First-principles data

Calculations on interstitial F next to interstitial H in bixbyite In2O3 [Ia-3] (charge +1, spin 1/2, about C1 symmetry, nucleus: In with 5 O at 2.10 to 2.21 Å and 1 F at 2.14 Å, 4.38 Å from the atom with the most spin) with HSE06 (remark: the defect's images may have set the spin's place) yield an indium-115 quadrupole coupling constant eQV_zz/h of 237 MHz, an EFG asymmetry (V_xx − V_yy)/V_zz of 0.54, a net spin within the atom's Voronoi cell of 0.001 electrons, a s contribution to the site's PAW-sphere spin magnetisation of -0.005 electrons, an integrated p spin density inside the atomic PAW sphere of -0.001 electrons and a N_d↑ − N_d↓ in the atom's PAW sphere of 0.007 electrons.